Computed values

[LAK] LiTlZrF6 (P312), +3% biaxial strain in the (0001) plane, other dimensions held: computed E_gap = 5.85 eV
[SevenNet-0 (machine-learned potential)] hexagonal BrHOSr (P6_3mc, no. 186): G_VRH = 13.54 GPa, Young's modulus E in the Hill approximation = 35.54 GPa, elastic stiffness c11 = 59.74 GPa, elastic stiffness c12 = 24.47 GPa, elastic stiffness c13 = 17.73 GPa, elastic stiffness c33 = 48.36 GPa
[PBEsol] tetragonal CuGaMg4 (I422, no. 97), biaxial ε_∥ = +1.5%, (100) plane: lowest Γ-point phonon frequency excluding acoustic modes (imaginary reported as negative) = 110.2 cm⁻¹
[PBEsol] Ga5Sb3Se3 (Pmm2) (remark: doubtful: the gap is so narrow that the bands may be crossed or inverted): computed smallest direct gap = 0.051 eV
[PBEsol] orthorhombic ordered InTe0.5S0.5 (Pmn2_1, no. 31): electron effective mass = 0.18 m_0
[r2SCAN] B3P2Sb (P3m1), +1% biaxial strain in the (0001) plane: atomic volume = 14.0 Å³ per atom
[r2SCAN+rVV10] tetragonal Al2Nb5V (I4/mmm, no. 139): mean density of states in a window of roughly ±0.4 eV centred on E_F = 0.692 states/eV per atom, formation energy referenced to the P4/mmm phases of V3Al and Nb3Al = 29.68 meV per atom
[PBEsol+D3(BJ)] monoclinic Al2Cs2SSb2 (C2/m, no. 12): heat of formation = -0.67 eV/atom